Calculations on Ni2CuZn [P4/mmm, No. 123] with r²SCAN yield a plasma energy ħω_p of 5.63 eV, a root-mean-square Fermi velocity of 4.90 ×10⁵ m/s, a bulk resistivity × electron mean free path of 8.21 ×10⁻¹⁶ Ω m², a smallest principal plasma frequency of 5.48 eV, a highest plasma frequency ωp in any direction of 5.92 eV and a product of bulk resistivity and mean free path (ρ0λ) along the optimal axis of 7.73 ×10⁻¹⁶ Ω m².
With r²SCAN, we obtain for ScZrCu10 [Pmmm, No. 47] a plasma energy ħω_p of 4.40 eV, a root-mean-square Fermi velocity of 3.62 ×10⁵ m/s, a bulk resistivity × electron mean free path of 10.3 ×10⁻¹⁶ Ω m², a smallest principal plasma frequency of 3.58 eV, a highest plasma frequency ωp in any direction of 5.55 eV and a product of bulk resistivity and mean free path (ρ0λ) along the optimal axis of 6.81 ×10⁻¹⁶ Ω m².
Calculations on Zr2Pd2Sn [P4/mbm, No. 127] with r²SCAN yield a plasma energy ħω_p of 3.72 eV, a root-mean-square Fermi velocity of 4.41 ×10⁵ m/s, a bulk resistivity × electron mean free path of 16.8 ×10⁻¹⁶ Ω m², a smallest principal plasma frequency of 2.83 eV, a highest plasma frequency ωp in any direction of 5.06 eV and a product of bulk resistivity and mean free path (ρ0λ) along the optimal axis of 9.93 ×10⁻¹⁶ Ω m².
With r²SCAN, we obtain for CaAu8Sb3 [P1, No. 1] a plasma energy ħω_p of 2.99 eV, a root-mean-square Fermi velocity of 4.46 ×10⁵ m/s, a bulk resistivity × electron mean free path of 26.6 ×10⁻¹⁶ Ω m², a smallest principal plasma frequency of 2.86 eV, a highest plasma frequency ωp in any direction of 3.08 eV and a product of bulk resistivity and mean free path (ρ0λ) along the optimal axis of 25.5 ×10⁻¹⁶ Ω m².